Calculated properties

Compound	Space group	System	Functional	Theoretical VBM–CBM gap [eV]
La6Ag5Al	Cmmm, orthorhombic	-	HSE06	0.00
V9W (010)	P21/m, monoclinic	8.4 Å film	WC	0.00